{"compound": "post-reaction complex of the ligand exchange Ta(CH3)3Cl2 + AlCl3 → Ta(CH3)2Cl3 + Al(CH3)Cl2 in the gas phase", "system": "singlet", "method": "ωB97X-D3(BJ)", "Al-C distance (bond that the reaction forms) [Å]": 1.93, "Al-C Mayer bond order (bond that the reaction forms)": 1.15}
{"compound": "diamond-cubic Ge", "space_group": "Fd-3m", "system": "As on Ge's site next to Sb on Ge's site, in its lowest form at each charge", "method": "DFT-HSE06", "remark": "the pair may not be bound", "transition level above the valence band top at a hydrostatic volume change of -1.5% (+2/0) [eV]": 0.429, "transition level above the valence band top at a hydrostatic volume change of +1.5% (+2/0) [eV]": 0.446, "transition level above the valence band top at -2% biaxial strain in the (001) plane in the most favourable orientation (+2/0) [eV]": 0.314, "transition level above the valence band top at +2% biaxial strain in the (001) plane in the most favourable orientation (+2/0) [eV]": 0.267, "transition level above the valence band top at -1% strain under uniaxial stress along [110] in the most favourable orientation (+2/0) [eV]": 0.356, "transition level above the valence band top at +1% strain under uniaxial stress along [110] in the most favourable orientation (+2/0) [eV]": 0.388}
{"compound": "clean (110) surface of molybdenum", "system": "band of the symmetric C-H stretch of CH3 bonded to In (one mode per cell) at the reacting site after the step InMe3 → InMe2* + Me*, 1.1 nm² cell", "method": "DFT-PBEsol", "remark": "such values missed their lab check in r2SCAN+rVV10; the product may have lower forms", "harmonic wavenumber [cm-1]": 2966}
{"compound": "hydroxyl-terminated α-Al2O3(0001) (15.3 μ-OH/nm²)", "system": "gain peak (mostly the O-H stretch of hydrogen-bonded OH bonded to two Al; the lower in wavenumber of 2 such) in the infrared difference spectrum (after less before, reacting groups only, field normal to the surface, 20 cm-1 line width) of the step O-H* + MoOCl4 → O-MoOCl3* + HCl, 1.4 nm² cell", "method": "r²SCAN+rVV10", "remark": "not checked against measurements; the product may have lower forms", "infrared intensity gained (per cell, as that of one line of the same height) [km/mol]": 78}